Calculated properties

## a-Ta2O5, reaction Ta-O + NH3 → Ta-NH2 + H-O of one molecule with one Ta-O bond, initial structure without the molecule, one site selected for a low TS, d(Ta–O) = 2.04 Å, ∠Ta–O–Ta = 110°, neighbors: 6 O (attacked Ta), 2 Ta (leaving O)
r2SCAN+rVV10 results
remark: a learned potential made the glass
Bader charge on Ta at the site of attack: 2.97 e
Bader effective charge of the departing O atom: -1.12 e